{"compound": "ZrHfCN", "space_group": "I41md", "method": "DFT-r2SCAN", "average DOS within approximately ±0.2 eV of the Fermi level [states/eV per atom]": 0.219}
{"compound": "In3GaPSb3", "space_group": "R3m", "system": "at 1.5 GPa", "method": "DFT-PBEsol", "average DOS within approximately ±0.2 eV of the Fermi level [states/eV per atom]": 0.043}
{"compound": "RhV7", "space_group": "Im-3m", "method": "DFT-r2SCAN", "average DOS within approximately ±0.2 eV of the Fermi level [states/eV per atom]": 1.204}
{"compound": "HfAl2Si", "space_group": "Cmcm", "method": "DFT-PBEsol", "average DOS within approximately ±0.2 eV of the Fermi level [states/eV per atom]": 0.274}
{"compound": "hexagonal Sb2Te", "space_group": "P-3m1", "system": "ε_biax = +3% in the (0001) plane", "method": "rVV10", "average DOS within approximately ±0.2 eV of the Fermi level [states/eV per atom]": 0.056, "strain energy Es [meV per atom]": 12.34, "average of the two in-plane principal stresses (tension taken as positive) [GPa]": 1.934}
{"compound": "Ga2Ag2LaSr", "space_group": "P-3m1", "method": "DFT-r2SCAN", "average DOS within approximately ±0.2 eV of the Fermi level [states/eV per atom]": 0.875, "directionally averaged bare plasma frequency [eV]": 4.003, "free-carrier plasma energy in the ab plane [eV]": 4.210, "unscreened plasma frequency along c [eV]": 3.554, "(ρλ)_avg over directions [10⁻¹⁶ Ω m²]": 13.05, "in-plane ρ0 × λ (⊥ c) [10⁻¹⁶ Ω m²]": 12.21}
{"compound": "AuNi2ZnN", "space_group": "P4/mmm", "system": "with the lattice vectors of MgNi2AuN", "method": "r²SCAN+rVV10", "average DOS within approximately ±0.2 eV of the Fermi level [states/eV per atom]": 0.581, "largest on-site spin moment [μB]": 0.000}
{"compound": "Al2Ga3N3P2", "space_group": "R3m", "method": "AM05", "average DOS within approximately ±0.2 eV of the Fermi level [states/eV per atom]": 0.070}